{"compound": "YLuH6O6", "space_group": "P-6", "method": "LAK", "formation energy [eV/atom]": -2.1}
{"compound": "Ba2CuTe3", "space_group": "P-6", "method": "PW91", "remark": "doubtful: it includes the strain energy of another functional's geometry", "formation energy [eV/atom]": -0.8}
{"compound": "Mg3ZnS4", "space_group": "Cm", "method": "DFT-PBEsol", "formation energy [eV/atom]": -1.3}
{"compound": "Bi2ScAlO6", "space_group": "P4/mmm", "method": "revPBE", "formation energy [eV/atom]": -1.9}
{"compound": "Pt2Si", "space_group": "P63/mmc", "method": "DFT-PBEsol", "remark": "doubtful: it includes the strain energy of another functional's geometry", "formation energy [eV/atom]": -0.5, "expt.": "Pt2Si (I4/mmm): formation enthalpy = -213.4 kJ/mol, or -0.73719 eV/atom"}
{"compound": "Nd2Cr2GeS8", "space_group": "Cmc2_1", "method": "DFT-PBE", "formation energy [eV/atom]": -1.3}
{"compound": "antiperovskite MgCCo3", "space_group": "Pm-3m", "method": "MACE-MPA-0 (machine-learned potential)", "formation energy [eV/atom]": -0.1}
{"compound": "wurtzite magnesia", "space_group": "P6_3mc", "method": "DFT-PBEsol", "formation energy [eV/atom]": -2.7, "expt.": "MgO (periclase, Fm-3m): formation enthalpy = -143.84 kcal/mol"}
{"compound": "Co3PdMn3", "space_group": "R3", "method": "DFT-PBEsol", "formation energy [eV/atom]": 0.1}
{"compound": "Y2Ge2Te5", "space_group": "P-3m1", "method": "DFT (LDA)", "remark": "doubtful: it includes the strain energy of another functional's geometry", "formation energy [eV/atom]": -0.7}
{"compound": "MoCo", "space_group": "P4/mmm", "method": "RPBE", "formation energy [eV/atom]": 0.1}
{"compound": "MgZnSe2", "space_group": "P3m1", "method": "LAK", "formation energy [eV/atom]": -1.2}
{"compound": "anatase-type ZrO2", "space_group": "I41/amd", "method": "TPSS", "remark": "doubtful: it includes the strain energy of another functional's geometry", "formation energy [eV/atom]": -3.5, "expt.": "ZrO2 (phase not stated): formation enthalpy = -1080 kJ/mol, or -3.73 eV/atom (298 K)"}
{"compound": "ZrSiC2", "space_group": "P3m1", "system": "P3m1 order with 38% unlike pairs", "method": "WC", "remark": "doubtful: it includes the strain energy of another functional's geometry", "formation energy [eV/atom]": 0.0}
{"compound": "Ge7Si", "space_group": "P3m1", "method": "DFT-PBEsol", "formation energy [eV/atom]": 0.0}
{"compound": "Ni4Cu3Al11", "space_group": "Amm2", "method": "DFT-PBE", "formation energy [eV/atom]": -0.3}
{"compound": "CoPd3Si4", "space_group": "Pm", "method": "PET-OMat-S (machine-learned potential)", "formation energy [eV/atom]": -0.5}
{"compound": "Hf5MoC4", "space_group": "P-3m1", "method": "MACE-MPA-0 (machine-learned potential)", "formation energy [eV/atom]": -0.6}
{"compound": "Mg2HgZnS4", "space_group": "P4mm", "method": "optB88-vdW", "remark": "doubtful: it includes the strain energy of another functional's geometry", "formation energy [eV/atom]": -1.0}
{"compound": "tantalum(V) oxide", "space_group": "Cmmm", "method": "LAK", "remark": "doubtful: it includes the strain energy of another functional's geometry", "formation energy [eV/atom]": -3.2, "expt.": "Ta2O5 (β): formation enthalpy = -489 kcal/mol (powder, 298.15 K, combustion bomb calorimetry)"}
{"compound": "TbNi4B", "space_group": "P6/mmm", "method": "DFT-PBE", "formation energy [eV/atom]": -0.5}
{"compound": "RuCo3Si8", "space_group": "R-3m", "method": "SevenNet-0 (machine-learned potential)", "formation energy [eV/atom]": -0.4}
{"compound": "Co3Al4", "space_group": "C2/m", "method": "DFT-PBE", "remark": "doubtful: it includes the strain energy of another functional's geometry", "formation energy [eV/atom]": -0.2}
{"compound": "Co2Ni2AlSi7", "space_group": "Fmm2", "method": "DFT-PBE", "formation energy [eV/atom]": -0.5}